Calculated properties

cubic Ca3HgO (space group Pm-3m), cell parameters taken from Ca3ZnO by PET-OMat-S (machine-learned potential) => Hill shear modulus 27.25 GPa, aggregate Young's modulus Y (VRH) 69.83 GPa, elastic stiffness c11 74.33 GPa, elastic stiffness c12 42.62 GPa, elastic stiffness c44 39.16 GPa, ν_VRH 0.281
cubic NaBa2O6Br (space group Fm-3m) by DFT-PBEsol => Hill shear modulus 52.21 GPa, aggregate Young's modulus Y (VRH) 131.3 GPa, elastic stiffness c11 163.1 GPa, elastic stiffness c12 53.99 GPa, elastic stiffness c44 50.72 GPa
cubic RbVBr6 (space group F-43m) by DFT-PBEsol => Hill shear modulus 2.48 GPa, aggregate Young's modulus Y (VRH) 6.85 GPa, elastic stiffness c11 11.32 GPa, elastic stiffness c12 8.77 GPa, elastic stiffness c44 3.87 GPa
LuCuO2 (space group R-3m) by SevenNet-l3i5 (machine-learned potential) => Hill shear modulus 32.92 GPa, aggregate Young's modulus Y (VRH) 90.26 GPa, elastic stiffness c11 165.0 GPa, elastic stiffness c12 60.11 GPa, elastic stiffness c13 86.14 GPa, elastic stiffness c33 315.2 GPa
Ti6PdSn (space group P3) by PET-OMat-S (machine-learned potential) => Hill shear modulus 54.37 GPa, aggregate Young's modulus Y (VRH) 141.8 GPa, maximum phonon frequency at Γ (simulation cell) 311.7 cm^-1, ΔE vs. Pm-3 order -7.442 meV/atom, ν_VRH 0.304, isotropic aggregate V_P 5.571 km s⁻¹
cubic Ti6Tl2O (space group Fm-3m) by DFT-PBEsol => Hill shear modulus 52.11 GPa, aggregate Young's modulus Y (VRH) 139.0 GPa, elastic stiffness c11 170.0 GPa, elastic stiffness c12 124.4 GPa, elastic stiffness c44 89.75 GPa, ν_VRH 0.334
orthorhombic Na2MgCl2Br2 (space group Cmmm) by DFT-r2SCAN => Hill shear modulus 12.91 GPa, aggregate Young's modulus Y (VRH) 31.97 GPa, ν_VRH 0.238, isotropic aggregate V_P 3.674 km s⁻¹, isotropic aggregate V_S 2.154 km s⁻¹
tetragonal Hf3Mn3Ru4Ir2 (space group P4/mmm) by SevenNet-l3i5 (machine-learned potential) => Hill shear modulus 51.59 GPa, aggregate Young's modulus Y (VRH) 141.7 GPa, elastic stiffness c11 282.2 GPa, elastic stiffness c12 105.7 GPa, elastic stiffness c13 161.4 GPa, elastic stiffness c33 251.6 GPa
monoclinic Sb2S3 (antimony sulfide) (space group P2_1/m) by MACE-MPA-0 (machine-learned potential) => Hill shear modulus 10.95 GPa, aggregate Young's modulus Y (VRH) 27.88 GPa, ν_VRH 0.273, isotropic aggregate V_P 3.012 km s⁻¹, isotropic aggregate V_S 1.684 km s⁻¹, Debye temperature (elastic) 181.2 K; vs observed: Sb2S3 (orthorhombic, Pnma): Debye temperature = 310 K
Ag9Pt (space group Pmmm) by PET-MAD-S 1.6 (machine-learned potential) => Hill shear modulus 31.04 GPa, aggregate Young's modulus Y (VRH) 83.77 GPa, ν_VRH 0.349, isotropic aggregate V_P 3.447 km s⁻¹, isotropic aggregate V_S 1.659 km s⁻¹, Debye temperature (elastic) 215.3 K
hexagonal Ni7Cu2 (space group P-62m) by DFT-r2SCAN (remark: doubtful) => Hill shear modulus 70.62 GPa, aggregate Young's modulus Y (VRH) 189.2 GPa, elastic stiffness c11 322.5 GPa, elastic stiffness c12 157.4 GPa, elastic stiffness c13 111.4 GPa, elastic stiffness c33 358.8 GPa
monoclinic CdHg4Se3Te2 (space group Cm) by DFT-PBEsol => Hill shear modulus 14.14 GPa, aggregate Young's modulus Y (VRH) 38.53 GPa, ν_VRH 0.363, isotropic aggregate V_P 2.947 km s⁻¹, isotropic aggregate V_S 1.367 km s⁻¹, Debye temperature (elastic) 146.1 K